DFT results

In4AsP3 in P-43m, O on P's site, an ordered alloy, with the pure elements as reservoirs
functional: HSE06 hybrid DFT
remark: not checked against measurements
defect formation energy at mid-gap: -0.65 eV
stable charge state q at midgap E$_F$: 1 e
formation energy at the VBM for charge state +1: -1.22 eV
formation energy at the VBM for charge state 0: -0.21 eV
formation energy at the VBM for charge state -1: 0.84 eV

wurtzite cadmium monosulfide in P6$_3$mc, #186, carbon atom occupying a cadmium lattice site, atoms exchanged with reservoirs of the pure elements
functional: rev-vdW-DF2 with HSE06 band edges
remark: not checked against measurements
defect formation energy at mid-gap: 5.09 eV
stable charge state q at midgap E$_F$: 1 e